Q: What does hybrid DFT (HSE06) give for Au2AgAl in P4/mmm?
A: The frequency of the lowest Γ-point optical mode (negative values denote imaginary frequencies) is 60.00 cm⁻¹.

Q: What does PET-OMat-S (machine-learned potential) give for hexagonal Pd3Ti3GeSi2 in P-62m, No. 189?
A: The cell volume per atom is 15 Å³ per atom.

Task: estimate the DFT (r2SCAN) result for Zr2BS in P63/mmc.
Answer: formation enthalpy -1.4 eV atom⁻¹

Task: estimate the DFT (r2SCAN) result for half-Heusler PdErSb.
Answer: cell volume per atom 23 Å³ per atom

Task: estimate the SCAN+rVV10 result for TaTiSi4 in F222.
Answer: cell volume per atom 14 Å³ per atom

Q: What does DFT (r2SCAN) give for tetragonal Ga2CuLiSe4 in I-4, No. 82?
A: The formation enthalpy is -0.8 eV atom⁻¹.

Task: estimate the DFT (r2SCAN) result for Cu2ZnIn2Se4S in Cm.
Answer: cell volume per atom 23 Å³ per atom

Task: estimate the DFT (PBEsol) result for KGaSnSeS3 in P1 (on the lattice of KGaGeSeS3).
Answer: frequency of the lowest Γ-point optical mode (negative values denote imaginary frequencies) 57.17 cm⁻¹

Task: estimate the hybrid DFT (HSE06) result for rhombohedral Zn3Mg2STe4 in R3m, No. 160.
Answer: computed minimum vertical band gap 2.127 eV

Task: estimate the DFT (PBEsol) result for tetragonal HgCa4O5 in I4/m, No. 87.
Answer: formation enthalpy -2.5 eV atom⁻¹

Q: What does DFT (PBEsol) give for Sc2HfSe4 in Cmmm?
A: The D(E) averaged from about 0.2 eV below to about 0.2 eV above E_F is 0.458 states/eV per atom, the Voigt–Reuss–Hill shear modulus is 45.73 GPa, the VRH Young's modulus is 112.3 GPa, the Poisson's ratio ν_H in the Hill approximation is 0.228, the isotropic aggregate V_P is 4.494 km s⁻¹ and the aggregate shear-wave velocity V_S is 2.666 km s⁻¹.

Task: estimate the PET-OMAD-S (machine-learned potential) result for MgY2ScN in P4/mmm.
Answer: formation enthalpy -0.9 eV atom⁻¹

Q: What does r2SCAN+SOC give for tetragonal RhRu3Mo2Si2 in I4mm, No. 107?
A: The cell volume per atom is 13 Å³ per atom.

Task: estimate the DFT (LDA) result for trigonal Sn2V6O in P-3m1, No. 164 (remark: doubtful: it includes the strain energy of another functional's geometry).
Answer: formation enthalpy -0.6 eV atom⁻¹

Q: What does DFT (LDA) give for triclinic Zn2ScSbS3O3 in P1, No. 1 (remark: doubtful: it includes the strain energy of another functional's geometry)?
A: The E_mix (ref. ScZn2SbO6 and ScZn2SbS6, both R3) is 85.47 meV/atom.

Task: estimate the DFT (r2SCAN) result for trigonal Ga2Au2ErSr in P-3m1, No. 164.
Answer: net magnetization 0.5 μ_B/atom